Q: What does GGA-PBEsol give for NdAlSi2 (space group P-3m1) (+2.4% biaxial strain in the (0001) plane, other dimensions held)?
A: The calculated E_gap is 0.0 eV.

Q: What does HSE give for Al2In3NSb4 (space group C2)?
A: The calculated Eg^dir is 0.250 eV and the median optical transition energy is 3.350 eV.

Task: estimate the rVV10 result for HfS2Se4Zr2 (space group P3m1) (+0.75% isotropic strain within the (0001) plane).
Answer: atomic volume 25 Å³ per atom

Q: What does LAK give for Ga2Al2NSb3 (space group C2) (remark: doubtful: it includes the strain energy of another functional's geometry)?
A: The E_f is -0.2 eV/atom.

Task: estimate the MACE-MPA-0 (machine-learned potential) result for GaBiS2 (gallium bismuth sulfide) (space group R-3m).
Answer: bulk modulus K 43 GPa

Q: What does OFR2 give for CaYLi2Pb2 intermetallic (space group P-3m1)?
A: The near-Fermi-level density of states (DOS, window half-width ≈ 0.2 eV) is 0.454 states/eV per atom.

Q: What does r2SCAN+D3(BJ) give for C3H5N3O8 (space group Cmc21) (-1.5% biaxial strain in the (001) plane) (remark: doubtful)?
A: The directional harmonic mean hole mass ⟨1/mh*⟩⁻¹ is 4.971 m₀.

Task: estimate the r²SCAN result for TiAg5 (space group P4/mmm).
Answer: reflectance at 589 nm 64.54 %, index of refraction at 589 nm 1.798, optical constant k at λ = 589 nm 3.528, index of refraction at 193 nm 1.082 and optical constant k at λ = 193 nm 1.563

Task: estimate the HSE06+D3(BJ) result for ordered AlSe0.5S0.5 (space group P21/m) (remark: doubtful: it includes the strain energy of another functional's geometry).
Answer: E_f -0.9 eV/atom

Task: estimate the GGA-PBEsol result for Ta4Ru2NiAl9 intermetallic (space group P4mm) (-4.5% isotropic strain within the (001) plane).
Answer: near-Fermi-level density of states (DOS, window half-width ≈ 0.4 eV) 0.594 states/eV per atom, strain energy 41.44 meV atom⁻¹ and average in-plane stress (σxx + σyy)/2 (tensile > 0) -10.94 GPa

Task: estimate the HSE result for Mg2O3S2Zn3 (space group P1).
Answer: atomic volume 15 Å³ per atom

Q: What does GGA-PBEsol give for Rb3SbF6 (space group R3) (+1% biaxial strain in the (0001) plane)?
A: The strain energy is 0.502 meV atom⁻¹ and the average in-plane stress (σxx + σyy)/2 (tensile > 0) is 0.565 GPa.